Q: What does PET-OMat-S (machine-learned potential) give for a neutral P monovacancy (V_{P}) (next to 1 Al and 3 Ga) in Ga2AlP2As (P3m1, #156) (24 atoms per supercell, pure elements as reference)?
A: The energy of formation is 3.2 eV.

Q: What does DFT (PBE) give for a neutral Si vacancy (site 9 of 13) in GeSi13 (R3m) (42-atom cell, Si-rich)?
A: The energy of formation is 3.5 eV.